DFT results

orthorhombic NbPt₂ (Immm), (010) face, 8.0 Å film by PBEsol => workfunction 4.43 eV